DFT results

## Fe6Ga2B (P-62m)
r2SCAN meta-GGA results
net spin moment: 1.7 μ_B/atom